crystal; system; theory; Ir 4f7/2 binding energy (referenced to the Fermi level, calibrated to one measured line) [eV]; iridium 4f7/2 core-electron binding energy shift (ΔCEBE) from the same level in the substrate [eV]
(2×2)-O_fcc/Ir(111) at θ_O = 0.25; "surface Ir atom (bonded to 9 Ir, and to O of the adsorbate; 1.2 Å below the adsorbate-free surface's top heavy atom) beside adsorbed atomic O, surface coverage 0.98 nm⁻²"; RPBE ΔSCF on r2SCAN+rVV10 geometries; 60.49; -0.32